Calculated properties

r²SCAN predicts that LiZnH₂ (P4/mmm) has a V/N of 9 Å^3/atom.

PBEsol predicts that ZrWS₄ (P6̄m2) (remark: doubtful) has a N(E) within ~0.2 eV of EF of 0.186 states/eV per atom.

PBEsol gives LiCaMg₂ (P4/mmm) ((001) plane strained biaxially by +2.4%) (remark: without LO-TO splitting) a top zone-centre optical mode of 324 cm⁻¹.

PET-OMat-S (machine-learned potential) gives W₂MoSi₆ (C222) ((001) plane strained biaxially by +2%) a lowest q = 0 optical phonon frequency ν_opt (minus sign if imaginary) of 138.6 cm⁻¹.

PBE+D3(BJ) gives HfZrGe₂O₈ (Pmm2) a calculated density of 7.042 g/cc, an average nearest-neighbor distance of 1.951 Å, a lattice constant a of 3.390 Å, a unit-cell parameter b of 3.493 Å, a lattice parameter c of 10.81 Å and an average Ge-site bond length (4 nearest neighbors) of 1.917 Å.

PW91 predicts that Cs3Rb (Fm-3m) (-2% biaxial strain in the (111) plane) has a N(E) within ~0.2 eV of EF of 0.759 states/eV per atom and an average vF of 5.582 10⁵ m/s.

PET-MAD-S 1.6 (machine-learned potential) predicts that ScPb2PSe6 (Fm-3m) has a V/N of 25 Å^3/atom.

PBE+SOC predicts that TiMo (Cmmm) has a N(E) within ~0.2 eV of EF of 1.210 states/eV per atom and an average vF of 4.350 10⁵ m/s.

SevenNet-l3i5 (machine-learned potential) predicts that Ga7N2As5 (R3m) has an incompressibility of 66 GPa.

LDA gives Cs2Cu2Cl3Br3 (Cm) (remark: doubtful) a largest on-site spin moment of 0.000 μB.

PBE gives Ga₂PSb (P4̄m2) ((001) plane strained biaxially by +2.4%) a (001) out-of-plane strain of -1.989 %.

rSCAN predicts that Sr2CeWS6 (P4/mmm) has a N(E) within ~0.2 eV of EF of 0.461 states/eV per atom.

PET-OMat-S (machine-learned potential) predicts that Hf₃ZrTi₂N₆ (P1̄) has a polycrystalline shear modulus in the Voigt-Reuss-Hill approximation of 141.6 GPa, an E_VRH of 356.8 GPa, a Hill-averaged Poisson ratio of 0.260, a polycrystalline longitudinal elastic wave velocity vl of 6.600 km/s, an isotropic aggregate VS of 3.760 km/s and a ΘD (elastic) of 557.1 K.

PBEsol predicts that InGaN₂ (P4/mmm) has an incompressibility of 193 GPa.

PBEsol predicts that BaPb₃ (Pm3̄m) has a calculated density of 9.945 g/cc, an average nearest-neighbor distance of 3.552 Å, a lattice constant a of 5.023 Å and an average Ba-site bond length (12 nearest neighbors) of 3.552 Å. Experimentally, BaPb3 (Mg3In type, R-3m) has a density of 9.62 g/cm³ (single crystal, X-ray density, single-crystal X-ray diffraction).

PBEsol predicts that SnSi₄ (R3m) ((0001) plane strained biaxially by -2.4%) has a (0001) out-of-plane strain of 1.340 %.